First-principles data

compound, symmetry, case, functional, result
potassium oxopentachloromolybdate(V), I4mm, "uniaxial ε_[100] = -3%, ε⊥ = 0", WC, magnetization M 0.11 μ_B/atom
KNiO6I, P312, -, LDA+U, K0 69 GPa
InGaAl4N2P4, Cm, -, PET-OMAD-S (machine-learned potential), enthalpy of formation -0.55 eV atom⁻¹
La2FeO4, I4/mmm, -, DFT (PBEsol), magnetization M 0.39 μ_B/atom
RuSn2, P4/mmm, -, DFT (PBEsol), Debye temperature from elastic constants 284.8 K
ZnSn2HgSe4, P2/m, -, DFT (PBEsol), D(E) averaged from about 0.2 eV below to about 0.2 eV above EF 0.282 states/eV per atom
SnCd2ZnSe4, P1, -, HSE06 hybrid DFT, ρ_calc 5.424 g/cm3; average nearest-neighbor distance 2.578 Å; cell length a 7.305 Å; b 8.419 Å; c lattice constant 8.575 Å; average distance from the Sn site to its 4 nearest neighbors 2.863 Å
GdInCl6, C2/c, -, MACE-MPA-0+D3(BJ) (machine-learned potential), K0 10 GPa